chalcopyrite Ga0.5Al0.5N, (110)-oriented surface; RPBE (remark: on (110), nearest to Al and N); barrier to splitting gaseous H2 in RPBE: 0.232 eV; transition-state energy for splitting H2 in RPBE: 0.23 eV
half-Heusler SnGaLi, (210)-oriented surface; r²SCAN+rVV10; work function: 3.9 eV
Sc2CoCuSn2 (space group Pmc21); r2SCAN meta-GGA; shear modulus: 45 GPa; Young's modulus: 117 GPa
PtNd2O4 (space group Cmce); DD-r²SCANH (remark: 4f levels left out); excess of the least direct gap over the band gap by DD-r2SCANH: 0.00 eV
HgNiHo (space group Cmcm); r2SCAN meta-GGA (remark: 4f moments left out); magnetic moment: 0.0 μB per atom
Ti2Zn3Al3 (space group Pmmm); r2SCAN meta-GGA (remark: 38% if the elements aren't told apart); share of the equilibrium shape on its main form of face: 31 %
SnBaS3 (space group Pnma); r²SCAN+rVV10; shear modulus: 30 GPa; Young's modulus: 76 GPa
Sn3Te4 (space group R-3m); r²SCAN+rVV10; density: 6.44 g/cm³; energy above competing phases: -1 meV/atom; cohesive energy: 3.17 eV/atom; states at Fermi level: 0.56 per eV per atom